Computed values

aqueous oxidation of an edge SiH(OH)-Si linkage in an H-terminated 10-atom Si cluster that represents the (100) surface, by H2O2 in the presence of NH3 (3 extra waters included explicitly, relative to the preassociated etchant at 1 M, multistep oxidation path) was studied in ωB97M-V/C-PCM//B3LYP-D4 (remark: this method missed its lab check; the change with temperature is unreliable), where its log10 of the pseudo-first-order Eyring rate constant per bond in s⁻¹ at 80 °C and 1 mol/L preassociated etchant equals 2.8. H2O/Ti5Si3(0001) with mixed Si/Ti termination was studied in detailed balance with unit sticking on rev-vdW-DF2 (remark: this method missed its lab check on binding energies; the program warned about an electronic state), where its log10(k_des/s⁻¹) at 200 °C equals 6.3, its log10(k_des/s⁻¹) at 300 °C equals 7.8 and its log10(k_des/s⁻¹) at 400 °C equals 8.8. The reaction Si-CH3 + H2S → Si-SH + CH4 of one molecule with one Si-CH3 bond in organosilicate glass (SiCOH) with one methyl group to three Si (modelled as Si30C10O55H30) (at one 1.84 Å bond picked for a low transition state, with the attacked Si bonded to 3 O and 1 C, and the leaving C to 3 H and 1 Si at angles of 109°, 111° and 112° to the bond) was studied in transition-state theory on r2SCAN+rVV10 (remark: not checked against measurements; the glass is a bond-switching model; no tunnelling or back reaction), where its log10 of the frequency factor in s⁻¹ at 25 °C, zero-point term included equals 11.9, its common logarithm of the rate constant in s⁻¹ at T = 400 °C, given a molecule neighboring the bond equals -6.8, its log10(r/s⁻¹) for the per-bond rate r at 400 °C and an equilibrium gas pressure of 1 bar equals -9.8, its log10 of the frequency factor in s⁻¹ at 400 °C, zero-point term included equals 11.3, its common logarithm of the rate constant in s⁻¹ at T = 900 °C, given a molecule neighboring the bond equals 0.7 and its log10(r/s⁻¹) for the per-bond rate r at 900 °C and an equilibrium gas pressure of 1 bar equals -3.2. Within DFT (LDA), the polar Pca2₁ phase of HfO2 with 3.12 cat.% Be and compensating vacancies on 1.56% of O sites ((111) film, +2% biaxial strain, Hf31BeO63 SQS cell, homogeneous polarization switching via the tetragonal phase) (remark: not checked against measurements; the tetragonal structure is distorted) is found to have an energy barrier to polarisation reversal, ΔEb of 48.8 meV per formula unit, a relative energy of the reversed state (initial state = 0, dopants not redistributed) of 12.8 meV per formula unit and a switched charge density along c divided by two (Ps) of 47.3 μC/cm2. Within PBEsol on r2SCAN geometries, an Hf atom occupying an W site in amorphous Ru46W28N26 (average over sites) (remark: not checked against measurements; a learned potential made the glass; only 2 sites gave a value) is found to have an E_sub with μ_Hf and μ_W set to the bulk elements of -1.83 eV. Interstitial N paired with Ta substituting for Ru in Ru [#194] (cell with 96 lattice sites, defect–defect distance 2.05 Å, 4 bridging host atoms, N 5-fold coordinated to Ru) was studied in PBEsol on rescaled r2SCAN geometries (remark: not checked against measurements), where its binding energy Eb (positive values indicate an attractive interaction) equals 0.565 eV. Within optB86b-vdW on r2SCAN geometries, Cr diffusing by the vacancy mechanism in NbC [#225] (occupying the Nb lattice site, associated with a missing Nb atom) (remark: not checked against measurements; activation energies built on it missed their lab check) is found to have a migration barrier in all three dimensions of 4.49 eV and a highest transition-state energy among the impurity hops, referenced to the ground-state impurity–vacancy complex of 3.10 eV. Within hybrid DFT (HSE06), a pair made of a B vacancy defect and a C-on-N substitution (Vac_B–C_N) in h-BN [#194] (at the measured lattice, charge -1, spin 1/2, about C1 symmetry, nucleus: B with 2 N at 1.44 to 1.55 Å and 1 C at 1.69 Å, 1.69 Å from the atom with the most spin) (remark: a lower, rearranged state exists; in a test radical the isotropic part was over 25% off the all-electron value) is found to have an isotropic component of the boron-11 hyperfine interaction of -23.8 MHz and a b(¹¹B) (A∥ = a + 2b) of 2.29 MHz. The etch reaction ZnCl2(s) + 2 SMe2(g) → ZnCl2(SMe2)2(g) of bulk crystalline ZnCl2 [Pna21] was studied in ωB97M-V//r2SCAN+rVV10 (remark: only r2SCAN+rVV10 has a lab check's verdict), where its energy change of the overall reaction per etched atom equals -0.03 eV. A Hf atom (bonded to 1 H at 1.99 Å and 6 O at 2.09 to 2.20 Å; bonded to the added H; 1.4 Å into the amorphous HfO2 from the interface) at an O vacancy with added H (charge -1; 0.3 Å into the amorphous HfO2 from the interface) in a stack of amorphous HfO2 on amorphous Al2O3 was studied in hybrid DFT (HSE06) (remark: one small model of the interface; includes a wider rearrangement of the stack), where its ground-state intrinsic atomic orbital charge q_IAO of Hf equals 1.51 e. A P-on-Si substitution (P_Si) in ZrSiO4 [#141] (total magnetic moment 1 μB for q = 0 and 0 μB for q = -1, metastable configuration at q = 0) was studied in DD-r2SCAN (remark: one charge is never the lowest (negative U); it has rearranged away from the named sites), where its transition level ε(0/-1) measured from the VBM equals 5.42 eV and its transition level ε(0/-1) measured down from the CBM equals 2.26 eV. Within RPBE//r2SCAN+rVV10, the reaction Ta(NMe2)5 → Ta(NMe2)4* + NMe2* (dissociative adsorption) on Rh(111) clean surface (lateral cell area of 0.99 nm²) (remark: not checked against measurements; its electronic state is in doubt; r2SCAN+rVV10's magnetism here may be an artefact) is found to have an adsorption energy before reaction (negative if bound) of 2.43 eV, an energy of the product relative to the separated reactants of 2.43 eV and a reaction energy ΔE, separated reactants → product, at the most favorable site found of 1.58 eV.